Calculated properties

Crystal, Case, Method, "d_min(Pd–As), q = +1 [Å]", "Pd off-site displacement, q = +1 [Å]", "d_min(Pd–As), q = 0 [Å]", "Pd off-site displacement, q = 0 [Å]", "d_min(Pd–As), q = -1 [Å]", "Pd off-site displacement, q = -1 [Å]"
luzonite Ga3AlAs4, "Pd at the Al position, alloy with an ordered atomic arrangement", DD-RSH-CAM, 2.40, 0.25, 2.40, 0.28, 2.43, 0.17